Computed values

Task: estimate the HSE result for Zn on Ga's site in GaAl3P4 (P-43m) (an ordered alloy).
Answer: nearest-neighbour Zn–P distance, charge state -1 2.38 Å and off-center distance of the Zn dopant, charge state -1 0.01 Å